Computed values

Y₄Ga₂O₉ (P2₁/c), N_{O}, Wyck. 4e, frac. coords [0.32, 0.73, 0.39] by r2SCAN with HSE06 band edges → no-phonon line energy for electron trapping by the defect in charge state 0 3.09 eV, Franck–Condon shift for electron capture at charge 0 1.26 eV, average phonon energy for electron capture in charge state 0 55 meV, lower bound on the Huang–Rhys factor S for electron capture in charge state 0 22.7, configuration-coordinate crossing-point barrier for electron capture by the 0 charge state 0.66 eV, vertical emission energy for radiative electron capture by the 0 state 1.83 eV
tetragonal copper chromite(001) (I4₁/amd), outermost layer Cu, subsurface Cr₂O₄, from the bulk band edges by r²SCAN → ionization potential (IP) 4.5 eV
Ca₂(Se₂O₅)(SeO₃) (P1̄), Na_{Ca}, 2i Wyckoff site with reduced coordinates (0.21, 0.34, 0.04) by r2SCAN with HSE06 band edges → number of unpaired electrons in the +1 charge state 0.00, number of unpaired electrons in the 0 charge state 1, number of unpaired electrons in the -1 charge state 0.00
CdSO₄·H₂O (P2₁/c), In_{Cd} by r2SCAN with HSE06 band edges → (+1/−1) transition level above the valence band 4.28 eV, (+1/−1) transition level below the conduction band 1.35 eV
AgCuCdSiSe4 (I-4), Cr on Cu's site by r2SCAN with HSE06 band edges (remark: further charges may be stable) → (+1/0) donor level above the valence band 0.95 eV, (+1/0) donor level below the conduction band 0.42 eV
La₃CuSiS₇(101̄0) (P6₃), outermost layer S, subsurface S and La by r²SCAN → change in distance of the outermost S atoms from the slab midplane on relaxation -0.05 angstrom
Cu₂MgSiSe₃S (Cm), P_{Si} by r2SCAN with HSE06 band edges → zero-phonon line energy E_ZPL for capture of a hole by the defect with charge 0 1.24 eV, structural relaxation energy after a defect of charge 0 captures a hole 0.28 eV, mean energy of the phonons coupled to hole capture by a centre of charge 0 24 meV, lower bound on the Huang–Rhys factor S for hole capture in charge state 0 11.6, classical activation energy for non-radiative capture of a hole by the defect with charge 0 0.82 eV, luminescence band maximum for radiative capture of a hole by the defect with charge 0 0.96 eV
NaTa₃O₈ (Ibam), Mn_{Ta}, Wyckoff position 8j (0.24, 0.26, 0) by HSE → (+2/0) transition level above the valence band 0.40 eV, (+2/0) transition level below the conduction band 3.83 eV, (0/−1) acceptor level above the valence band 0.70 eV, (0/−1) acceptor level below the conduction band 3.54 eV, (−1/−2) double acceptor level above the valence band 1.94 eV, (−1/−2) double acceptor level below the conduction band 2.29 eV